Calculated properties

crystal  system  functional  remark  Zn 2p3/2 CLS relative to the substrate component [eV]
bare amorphous InGaZnO4  surface Zn atom (bonded to 3 O, and to F of the adsorbate; 1.5 Å below the adsorbate-free surface's top heavy atom) beside reacted HF (split into F (on In and Zn) and H (on O)), coverage 0.86 per nm²  HSE06 ΔSCF on r2SCAN+rVV10 geometries  its lab check passed, but had no case like this; one small patch, and a learned potential made the glass; other products may be lower  0.81
hydroxyl-terminated wurtzite ZnO(0001) with bridging OH at a surface density of 5.6 nm⁻²  surface Zn atom (bonded to 4 O; 1.2 Å below the adsorbate-free surface's top heavy atom; one of 2 alike) beside the adsorbed product of the step OH* + aniline → NHPh* + H2O, coverage 0.92 per nm²  HSE06 ΔSCF on r2SCAN+rVV10 geometries  the slab has an unscreened polarization field; the slab's own field lowers the top's lines by roughly 0.2 eV against the substrate's; the product may have lower forms  0.35